Simulation summary

initially bare Mo(100), then modified (added Cl: 20.2 per nm²), recoil ejection of Cl from the surface, kick along the outward normal to the Cl atom, which has 1 Cl-Mo bond to the surface and lies 2.27 Å below the highest atom, 0.79 nm² cell at 0 K, one trajectory after a recoil of 5.484 eV | r²SCAN molecular dynamics | magnetic moment from the spin density inside the Cl's atomic spheres at a simulation time of 80.87 fs: 0.14 Bohr magnetons | magnetic moment from the spin density inside the Cl's atomic spheres at a simulation time of 96.6 fs: 0.21 Bohr magnetons | magnetic moment from the spin density inside the Cl's atomic spheres at a simulation time of 113.69 fs: 0.27 Bohr magnetons | magnetic moment from the spin density inside the Cl's atomic spheres at a simulation time of 132.02 fs: 0.34 Bohr magnetons | magnetic moment from the spin density inside the Cl's atomic spheres at a simulation time of 151.3 fs: 0.39 Bohr magnetons